At the DFT (r2SCAN) level, TiTaCo2Ge2 (P4mm) shows an electronic DOS in a window of about ±0.2 eV centered on the Fermi energy of 0.500 states/eV per atom.
According to DFT (r2SCAN), Rb3Br2Cl (Cmcm) has a minimum optical phonon frequency ω_min at the Γ point (imaginary modes negative) of 48.50 1/cm, a mean high-frequency relative permittivity of 2.360 and an isotropically averaged refractive index n(λ → ∞) of 1.536.
According to DFT-PBEsol, Hf₃ZrCN₃ (P3m1) has a minimum optical phonon frequency ω_min at the Γ point (imaginary modes negative) of 87.66 1/cm, a basal-plane ρ_e-ph at 300 K of 29.11 μΩ·cm, a phonon-limited resistivity along the c axis at 300 K of 11.62 μΩ·cm, a λ of 0.400 and an electronic mean free path at T = 300 K of 8.015 nm.
According to hybrid DFT (HSE06), Ca₅VO₆ (C2/m) (uniaxial [010] strain of +1%) (remark: not the ground state) has a total magnetic moment per atom of 0.2 μB/atom.
At the TASK level, CoCu2In (P4/mmm) (remark: doubtful: the run may have ended in a false, metastable or unconverged electronic or spin state) shows an electronic DOS in a window of about ±0.2 eV centered on the Fermi energy of 0.398 states/eV per atom and a mean Fermi speed of 4.232 10⁵ m/s.
According to SevenNet-0 (machine-learned potential), ordered Sr₂Si₀.₅Ge₀.₅O₄ (F222) has an average volume per atom of 16 Å³/atom.
According to DFT (r2SCAN), Hf₆Nb₂MoIn₃ (Cmmm) has a Debye temperature derived from elastic moduli of 272.7 K.
According to HSE06+BSE, ScAlO₃ (Pmn2₁) has a binding energy E_b of the lowest-energy direct exciton of 1.244 eV, an E_opt (first bright exciton) of 3.836 eV and a refractive index at λ = 589 nm from the Bethe–Salpeter equation of 1.702.
According to HSE06+D3, TiAsPS6 (R3) has a highest zone-center phonon frequency of the computed cell of 571.3 1/cm and a ΔE_mix vs. R3 TiP₂S₆ and R3 TiAs₂S₆ of 5.508 meV/atom.
According to PET-OMat-S (machine-learned potential), Fe₇Ga (Fm-3m) has a formation energy per atom of 0.0 eV per atom.
According to DFT (r2SCAN), In₄NSbPAs (Cm) has a minimum optical phonon frequency ω_min at the Γ point (imaginary modes negative) of 40.92 1/cm.
According to hybrid DFT (HSE06), Li2Be2PSb (P4mm) (on the lattice of Li2Be2PAs) has a theoretical direct band gap of 1.474 eV.
According to DFT-PBEsol, Zr₂RuIn (P4/mmm) (P = 4 GPa) has a theoretical electronic band gap of 0.0 eV.
At the GFN1-xTB (tight binding) level, A15 W (+1.5% biaxial strain parallel to (001)) shows a minimum optical phonon frequency ω_min at the Γ point (imaginary modes negative) of 20.90 1/cm.
According to hybrid DFT (HSE06), Ca2CdZnSe4 (R3m) has a formation energy per atom of -1.3 eV per atom.
According to optB88-vdW, MoWIrCu (F222) has an average volume per atom of 15 Å³/atom.
According to PET-MAD-S 1.6+D3(BJ) (machine-learned potential), NaBrF₂ (P6₃/mmc) has an average volume per atom of 18 Å³/atom.
At the MACE-MPA-0 (machine-learned potential) level, V₂NiCu (P4/mmm) shows a G_Hill of 54.35 GPa, a Hill-averaged Young's modulus of 146.0 GPa, a single-crystal elastic constant C11 of 258.6 GPa, a single-crystal elastic constant C12 of 95.86 GPa, a single-crystal elastic constant C13 of 115.2 GPa and a single-crystal elastic constant C33 of 229.6 GPa.
Experimentally, unstrained BN (hBN, P63/mmc) has an exciton binding energy of 149 meV (single crystal, optical absorption and cathodoluminescence). Experimentally, unstrained BN (zinc blende, F-43m) has a refractive index of 2.1 (300 K, infrared). According to HSE06+BSE, w-BN (P6₃mc) (uniaxial [11-20] strain of -2.4%) has a binding energy E_b of the lowest-energy direct exciton of 0.426 eV and a refractive index at λ = 589 nm from the Bethe–Salpeter equation of 2.200.
According to DFT (r2SCAN), Ga3Al2N4P (R3m) (remark: without LO-TO splitting) has a top zone-centre optical mode of 754 1/cm.
At the DFT (LDA) level, InGaS2 (C2/c) shows a formation energy per atom of -0.6 eV per atom.
According to DD-r²SCANH, Ag₂N₂C₂SO (Pm) has a theoretical direct band gap of 4.511 eV.
According to LDA (VWN), La₂PdSn (P4/mmm) (remark: doubtful: it includes the strain energy of another functional's geometry) has a ΔE_mix vs. Pm-3m Pd₃Sn and Pm-3m La₃Sn of -124.4 meV/atom.
According to PET-OMat-S (machine-learned potential), YPdP (P6₃/mmc) (+3% biaxial (0001) strain at constant perpendicular cell length) (remark: without LO-TO splitting) has a top zone-centre optical mode of 249 1/cm.
According to r²SCAN+rVV10, Rh₂Ni₂Mg₃In (Fmmm) (-3% biaxial strain parallel to (100)) has an average volume per atom of 14 Å³/atom.
At the DFT (r2SCAN) level, PdRh₂Zn (I-4m2) shows a volumetric mass density of 11.29 g/cm³, an avg. NN distance r_NN of 2.694 Å, a length of lattice vector a of 3.825 Å, a c-axis length of 7.590 Å and a ⟨d⟩ from the Pd site to its 12 NNs of 2.698 Å.
According to DFT-PBEsol, TiNb₂Mo₃ (Cmm2) has a bulk modulus B of 207 GPa.
According to r²SCAN+rVV10, AlB₃N₄ (Pm) (uniaxial [001] strain of -1%) has a theoretical direct band gap of 4.216 eV.
At the vdW-DF2 level, wolframite-type ScNbO4 (P2/c) shows an average volume per atom of 12 Å³/atom.
According to r²SCAN-L, ZrVAg (P4/nmm) (P = 5 GPa) has an electronic DOS in a window of about ±0.2 eV centered on the Fermi energy of 0.824 states/eV per atom.
At the SG4 level, FrCdCl3 (Pm-3m) (+1.5% shear strain between [110] and [001]) shows a static relative permittivity of 12.
According to DFT-PBEsol, RbLiZnS₂ (C2/c) (+4.5% biaxial (100) strain at constant perpendicular cell length) (remark: without LO-TO splitting) has a top zone-centre optical mode of 319 1/cm.